DFT results

## CH₃CH(CH₃)O on the (0001) surface of ruthenium
rev-vdW-DF2 results
shortest bond from adsorbate O to surface Ru: 2.15 Å
C-C bond length within the adsorbate: 1.52 Å
C-O bond length within the adsorbate: 1.47 Å